DFT results

r2SCAN with a full core hole gives an O atom (neighbours Ga at 1.82 Å (which has 4 O), In at 2.23 Å (6 O), In at 2.24 Å (5 O), Zn at 2.44 Å (5 O)) in amorphous In-Ga-Zn oxide (In:Ga:Zn = 2:1:1) (defect-free, quenched sample 2, 1 eV broadening, energy scale calibrated to ZnO's measured peak) (remark: not checked against measurements; a learned potential made the glass) a cross section at the 1st of 2 maxima in the O K-edge NEXAFS spectrum of 1.10 Mb and a σ_peak (O K-edge, 2nd of 2 peaks) of 0.71 Mb. LAK with a full core hole on r2SCAN geometries predicts that an O atom (neighbours Ga at 1.85 Å (which has 4 O), Zn at 2.09 Å (5 O), In at 2.11 Å (6 O), Ga at 2.32 Å (5 O)) in non-crystalline In–Ga–Zn oxide with [In]:[Ga]:[Zn] = 4:2:3 (melt-quench model no. 1, without defects, 1 eV smearing, energy calibration from the experimental ZnO peak position) (remark: not checked against measurements; a learned potential made the glass) has a cross section at the 1st of 2 maxima in the O K-edge NEXAFS spectrum of 1.04 Mb and a σ_peak (O K-edge, 2nd of 2 peaks) of 0.69 Mb. r2SCAN with a full core hole gives an O atom (neighbours In at 2.11 Å (which has 6 O), In at 2.12 Å (6 O), In at 2.21 Å (6 O)) in non-crystalline In–Ga–Zn oxide with [In]:[Ga]:[Zn] = 5:1:3 (melt-quench model no. 1, without defects, 1 eV smearing, energy calibration from the experimental ZnO peak position) (remark: not checked against measurements; a learned potential made the glass) a cross section at the 1st of 4 maxima in the O K-edge NEXAFS spectrum of 0.92 Mb, a σ_peak (O K-edge, 2nd of 4 peaks) of 0.74 Mb, an O K-edge XAS peak height (absolute cross section, 3rd of 4 peaks) of 0.41 Mb and an O K-edge absorption cross section at the 4th of 4 peaks of 0.44 Mb. r2SCAN with a full core hole gives an O atom (neighbours Zn at 1.92 Å (which has 4 O), In at 2.15 Å (5 O), In at 2.25 Å (6 O), In at 2.33 Å (6 O)) in non-crystalline In–Ga–Zn oxide with [In]:[Ga]:[Zn] = 5:1:6 (melt-quench model no. 4, without defects, 1 eV smearing, energy calibration from the experimental ZnO peak position) (remark: not checked against measurements; a learned potential made the glass) a cross section at the 1st of 3 maxima in the O K-edge NEXAFS spectrum of 1.11 Mb, a σ_peak (O K-edge, 2nd of 3 peaks) of 0.87 Mb and an O K-edge XAS peak height (absolute cross section, 3rd of 3 peaks) of 0.37 Mb. r2SCAN with half a core hole gives an O atom (neighbours Zn at 1.89 Å (which has 4 O), Zn at 1.94 Å (4 O), Zn at 1.98 Å (4 O), Zn at 2.08 Å (4 O)) in a-In-Zn-O (cation ratio In:Zn = 1:3) (melt-quench model no. 2, without defects, 1 eV smearing, energy calibration from the experimental ZnO peak position) (remark: not checked against measurements; a learned potential made the glass) a cross section at the 1st of 3 maxima in the O K-edge NEXAFS spectrum of 1.12 Mb, a σ_peak (O K-edge, 2nd of 3 peaks) of 1.25 Mb and an O K-edge XAS peak height (absolute cross section, 3rd of 3 peaks) of 0.58 Mb. r2SCAN with half a core hole gives an O atom (neighbours Ga at 1.82 Å (which has 5 O), Zn at 1.93 Å (4 O), In at 2.11 Å (5 O); 2.78 Å from the defect) at an O vacancy (charge +2; the missing O was bonded to 2 In and 1 Zn; nearest metals In at 2.6 Å, In at 2.6 Å, Zn at 2.9 Å, Ga at 3.1 Å and In at 3.5 Å) in non-crystalline In–Ga–Zn oxide with [In]:[Ga]:[Zn] = 3:1:1 (convolved with a 1 eV broadening function, energies calibrated on the observed peak of ZnO) (remark: not checked against measurements; a learned potential made the glass; includes a lasting rearrangement of the glass) a cross section at the 1st of 3 maxima in the O K-edge NEXAFS spectrum of 0.75 Mb, a σ_peak (O K-edge, 2nd of 3 peaks) of 1.06 Mb and an O K-edge XAS peak height (absolute cross section, 3rd of 3 peaks) of 0.62 Mb. LAK with a full core hole on r2SCAN geometries gives an O atom (neighbours Ga at 1.86 Å (which has 4 O), Ga at 1.88 Å (4 O), Ga at 1.88 Å (4 O)) in a-InGaZnO4 (cooling rate 3 K/ps) (melt-quench model no. 3, without defects, 1 eV smearing, energy calibration from the experimental ZnO peak position) (remark: not checked against measurements; a learned potential made the glass) a cross section at the 1st of 2 maxima in the O K-edge NEXAFS spectrum of 1.48 Mb and a σ_peak (O K-edge, 2nd of 2 peaks) of 1.17 Mb. r2SCAN with a full core hole gives an O atom (of a hydroxyl; neighbours Zn at 2.11 Å (which has 4 O), In at 2.28 Å (5 O), In at 2.48 Å (5 O); H at 0.982 Å; 0.98 Å from the defect) at interstitial H (charge +1; as a hydroxyl; nearest metals In at 2.5 Å, Zn at 2.7 Å, In at 2.8 Å, Ga at 2.9 Å and In at 3.1 Å) in non-crystalline In–Ga–Zn oxide with [In]:[Ga]:[Zn] = 2:1:2 (convolved with a 1 eV broadening function, energies calibrated on the observed peak of ZnO) (remark: not checked against measurements; a learned potential made the glass) a cross section at the 1st of 5 maxima in the O K-edge NEXAFS spectrum of 0.79 Mb, a σ_peak (O K-edge, 2nd of 5 peaks) of 1.04 Mb, an O K-edge XAS peak height (absolute cross section, 3rd of 5 peaks) of 1.09 Mb, an O K-edge absorption cross section at the 4th of 5 peaks of 0.43 Mb and an O K-edge absorption cross section at the 5th of 5 peaks of 0.40 Mb. r2SCAN with a full core hole gives the mean spectrum of 8 random O atoms in amorphous In-Ga-Zn oxide (In:Ga:Zn = 1:2:1) (defect-free, quenched sample 1, 1 eV broadening, energy scale calibrated to ZnO's measured peak) (remark: not checked against measurements; a learned potential made the glass) a peak photoabsorption cross section in the single-peaked O K-edge spectrum of 0.96 Mb. r2SCAN with half a core hole gives an O atom (neighbours In at 2.08 Å (which has 5 O), In at 2.15 Å (5 O), In at 2.22 Å (5 O)) in In2O3 in the amorphous phase (melt-quench model no. 3, without defects, 1 eV smearing, energy calibration from the experimental ZnO peak position) (remark: not checked against measurements; a learned potential made the glass) a cross section at the 1st of 3 maxima in the O K-edge NEXAFS spectrum of 1.16 Mb, a σ_peak (O K-edge, 2nd of 3 peaks) of 0.88 Mb and an O K-edge XAS peak height (absolute cross section, 3rd of 3 peaks) of 0.48 Mb. r2SCAN with a full core hole predicts that an O atom (neighbours Zn at 1.97 Å (which has 4 O), In at 2.09 Å (5 O), In at 2.20 Å (6 O), In at 2.20 Å (6 O)) in non-crystalline In–Ga–Zn oxide with [In]:[Ga]:[Zn] = 10:1:1 (melt-quench model no. 2, without defects, 1 eV smearing, energy calibration from the experimental ZnO peak position) (remark: not checked against measurements; a learned potential made the glass) has a cross section at the 1st of 2 maxima in the O K-edge NEXAFS spectrum of 1.23 Mb and a σ_peak (O K-edge, 2nd of 2 peaks) of 0.78 Mb. r2SCAN with half a core hole gives an O atom (neighbours In at 2.14 Å (which has 6 O), In at 2.20 Å (5 O), In at 2.23 Å (5 O), In at 2.31 Å (5 O)) in a-In-Ga-O (cation ratio In:Ga = 3:1) (melt-quench model no. 3, without defects, 1 eV smearing, energy calibration from the experimental ZnO peak position) (remark: not checked against measurements; a learned potential made the glass) a cross section at the 1st of 3 maxima in the O K-edge NEXAFS spectrum of 1.26 Mb, a σ_peak (O K-edge, 2nd of 3 peaks) of 0.97 Mb and an O K-edge XAS peak height (absolute cross section, 3rd of 3 peaks) of 0.69 Mb. LAK with a full core hole on r2SCAN geometries predicts that an O atom (neighbours Ga at 1.90 Å (which has 4 O), Ga at 1.91 Å (4 O), Ga at 1.96 Å (5 O); 2.48 Å from the defect) at an O vacancy (charge +2; the missing O was bonded to 3 Ga; nearest metals Ga at 2.3 Å, Ga at 2.4 Å, Ga at 2.7 Å, Ga at 3.0 Å and Ga at 3.3 Å) in Ga2O3 in the amorphous phase (convolved with a 1 eV broadening function, energies calibrated on the observed peak of ZnO) (remark: not checked against measurements; a learned potential made the glass) has a cross section at the 1st of 2 maxima in the O K-edge NEXAFS spectrum of 1.35 Mb and a σ_peak (O K-edge, 2nd of 2 peaks) of 0.70 Mb. r2SCAN with a full core hole predicts that an O atom (neighbours Ga at 1.90 Å (which has 5 O), In at 2.01 Å (5 O), In at 2.07 Å (6 O)) in amorphous In-Ga-Zn oxide (In:Ga:Zn = 4:1:1) (defect-free, quenched sample 3, 1 eV broadening, energy scale calibrated to ZnO's measured peak) (remark: not checked against measurements; a learned potential made the glass) has a cross section at the 1st of 2 maxima in the O K-edge NEXAFS spectrum of 1.08 Mb and a σ_peak (O K-edge, 2nd of 2 peaks) of 0.69 Mb. r2SCAN with a full core hole gives an O atom (neighbours Ga at 1.91 Å (which has 4 O), Ga at 1.95 Å (5 O), Zn at 2.20 Å (5 O), In at 2.33 Å (6 O)) in non-crystalline In–Ga–Zn oxide with [In]:[Ga]:[Zn] = 1:3:2 (melt-quench model no. 1, without defects, 1 eV smearing, energy calibration from the experimental ZnO peak position) (remark: not checked against measurements; a learned potential made the glass) a cross section at the 1st of 4 maxima in the O K-edge NEXAFS spectrum of 1.13 Mb, a σ_peak (O K-edge, 2nd of 4 peaks) of 1.17 Mb, an O K-edge XAS peak height (absolute cross section, 3rd of 4 peaks) of 0.60 Mb and an O K-edge absorption cross section at the 4th of 4 peaks of 0.32 Mb. r2SCAN with a full core hole predicts that an O atom (neighbours Ga at 1.90 Å (which has 4 O), Zn at 1.92 Å (4 O), Zn at 2.03 Å (4 O), Zn at 2.09 Å (5 O)) in non-crystalline In–Ga–Zn oxide with [In]:[Ga]:[Zn] = 1:3:6 (melt-quench model no. 3, without defects, 1 eV smearing, energy calibration from the experimental ZnO peak position) (remark: not checked against measurements; a learned potential made the glass) has a cross section at the 1st of 2 maxima in the O K-edge NEXAFS spectrum of 1.06 Mb and a σ_peak (O K-edge, 2nd of 2 peaks) of 0.86 Mb. LAK with a full core hole on r2SCAN geometries gives an O atom (neighbours Ga at 1.84 Å (which has 4 O), Zn at 1.94 Å (4 O), In at 2.13 Å (6 O)) in non-crystalline In–Ga–Zn oxide with [In]:[Ga]:[Zn] = 3:1:2 (melt-quench model no. 2, without defects, 1 eV smearing, energy calibration from the experimental ZnO peak position) (remark: not checked against measurements; a learned potential made the glass) a cross section at the 1st of 3 maxima in the O K-edge NEXAFS spectrum of 1.11 Mb, a σ_peak (O K-edge, 2nd of 3 peaks) of 0.93 Mb and an O K-edge XAS peak height (absolute cross section, 3rd of 3 peaks) of 0.57 Mb. LAK with a full core hole on r2SCAN geometries predicts that an O atom (neighbours Ga at 1.84 Å (which has 4 O), Ga at 2.01 Å (5 O), In at 2.08 Å (6 O); 2.77 Å from the defect) at an O vacancy (charge +2; the missing O was bonded to 2 In and 1 Ga; nearest metals In at 2.1 Å, In at 2.4 Å, Ga at 2.6 Å, Ga at 3.6 Å and In at 3.7 Å) in a-In-Ga-O (cation ratio In:Ga = 1:1) (convolved with a 1 eV broadening function, energies calibrated on the observed peak of ZnO) (remark: not checked against measurements; a learned potential made the glass; includes a lasting rearrangement of the glass) has a cross section at the 1st of 3 maxima in the O K-edge NEXAFS spectrum of 0.98 Mb, a σ_peak (O K-edge, 2nd of 3 peaks) of 0.88 Mb and an O K-edge XAS peak height (absolute cross section, 3rd of 3 peaks) of 0.44 Mb.